NaLi3N4H8 (space group I-4), electron carriers by r2SCAN with spin–orbit coupling -> S (900 K, doping 1e+18 cm⁻³) -562 μV/K, S (900 K, doping 1e+19 cm⁻³) -365 μV/K, S (900 K, doping 1e+20 cm⁻³) -179 μV/K
CeB2C (space group R-3m) by DFT (r2SCAN) -> pressure coefficient of the highest-frequency mode 6.4 cm-1/GPa, mode Grüneisen parameter γ(ω_max) 0.73, lowest mode Grüneisen parameter γ_i, excluding modes below 50 cm-1 -0.23, bulk modulus B 154 GPa
TaLi5O5 (space group C2/c), 300 K by DFT (r2SCAN) -> third- to second-order force ratio F_3/F_2 in percent at classical thermal displacements 18, percentage contribution of four-phonon processes to the scattering of heat-carrying phonons 9, percentage contribution of tunneling to thermal conductivity 20
Gd2Zr2O7 (space group C2/m) by r2SCAN and HSE06 -> electronic contribution to the dielectric constant 3.42, ε_ion 7.37, refractive index n 1.85, birefringence magnitude 0.059, sub-gap reflectivity R 0.089, electronic dipole polarizability 19.7 Å³ per formula unit
BaGeAs2O8 (space group C2/m) by DFT (r2SCAN) (remark: without LO-TO splitting) -> highest-frequency Γ mode without LO–TO splitting 934 cm^-1
tetragonal perovskite SnTiO3 (space group P4mm) by DFT (r2SCAN) -> c_v at 298 K 0.466 kJ/(kg K)
germanium diselenide (space group Ibam) by r2SCAN+rVV10 (remark: without LO-TO splitting) -> highest-frequency Γ mode without LO–TO splitting 329 cm^-1
Nb4O5 (space group P4_2/nmc), Nb 3d XPS peak, reference: niobium, in space group 229 by DFT (r2SCAN) -> binding energy relative to the valence band maximum 204.13 eV, binding energy shift ΔE_B 1.83 eV, initial-state term of the binding energy shift ΔE_B 1.63 eV, final-state contribution to the CLS 0.19 eV